Calculated properties

With r2SCAN+rVV10, we obtain for the (010) surface plane of diindium pentatelluride(I) (space group Cc) (terminated by Te over Te and Te) a surface relaxation Δz of the outer Te atoms (relative to the slab center, outward positive) of -0.69 angstrom. With DFT-r2SCAN, we obtain for the LiLa4CuO8 (110) surface (space group Cmmm) (terminated by half a layer of Li over La) a calculated electronic band gap of the surface of 1.14 eV. With r2SCAN+rVV10, we obtain for Ta3NbTe8 (space group R-3m) an exfoliation energy of 23.4 meV/Å², an energy of exfoliation of 92 meV atom⁻¹, an exfoliation energy for a more favorable stacking order of 24.1 meV/Å², a Fermi-level DOS of the isolated layer of 0.59 per eV per atom and a work function of the layer of 4.58 eV. Calculations on La3InS6 (space group P21212) with DFT-r2SCAN yield a d_NN(In–S) of 2.45 angstrom and a d_NN(La–S) of 2.88 angstrom. With DFT-HSE06, we obtain for interstitial Al in PKU-5 (Al4B6O15) an ε(+1/+3) − E_v of 3.29 eV, an E_c − ε(+1/+3) of 4.47 eV, an ε(−1/+1) − E_v of 4.96 eV, an E_c − ε(−1/+1) of 2.80 eV, an ε(−2/−1) − E_v of 6.90 eV and an E_c − ε(−2/−1) of 0.86 eV. With r2SCAN+rVV10, we obtain for a self-trapped hole polaron in Cd4BeSe5 (space group I-4) (remark: no self-trapped carrier was found) a self-trapping energy of 0.00 eV. Calculations on a Zn monovacancy (V_Zn) in 10H-zinc sulfide (space group P6_3mc) (Wyckoff site 2b, x = 1/3, y = 2/3, z = 0.1) with DFT-HSE06 yield an ε(0/+2) − E_v of 0.74 eV, an E_c − ε(0/+2) of 2.65 eV, an ε(−1/0) − E_v of 0.86 eV, an E_c − ε(−1/0) of 2.52 eV, an ε(−2/−1) − E_v of 1.04 eV and an E_c − ε(−2/−1) of 2.34 eV. Calculations on a neutral Nb monovacancy (V_Nb) in bismutocolumbite (bismuth niobate) (Nb-rich conditions) with DFT-r2SCAN yield an E_f (unrelaxed) of 19.49 eV and a change in total magnetic moment of 1 μ_B. With DFT-r2SCAN, we obtain for a randomly substituted solid solution of Gd0.167Ga1.833O3 (space group C2/m) an alloy mixing energy E_mix of 43.0 meV atom⁻¹, an enthalpic interaction parameter of 1.406 eV per shared site, a net spin magnetic moment per atom of 0.00 μ_B/atom, a crystallographic density D_x of 6.12 g cm⁻³ and a relative excess volume V^E/V_Vegard of 1.5 %. With DFT-r2SCAN, we obtain for the MnIr2Te6 (010) surface (space group C2/m) (terminated by MnIr2Te6 over MnIr2Te6) a surface relaxation Δz of the outer Ir atoms (relative to the slab center, outward positive) of -0.32 angstrom and a surface relaxation Δz of the outer Mn atoms (relative to the slab center, outward positive) of -0.22 angstrom. Calculations on a Mg–vacancy defect pair (Mg_B–V_N) in hexagonal boron nitride with DFT-HSE06 yield an ε(0/+1) − E_v of 0.82 eV, an E_c − ε(0/+1) of 4.73 eV, an ε(−1/0) − E_v of 4.33 eV, an E_c − ε(−1/0) of 1.22 eV, an ε(−2/−1) − E_v of 5.42 eV and an E_c − ε(−2/−1) of 0.13 eV. Calculations on a neutral Y monovacancy (V_Y) in perovskite YRuO3 (Y-rich conditions) with DFT-r2SCAN yield an E_form of 7.79 eV.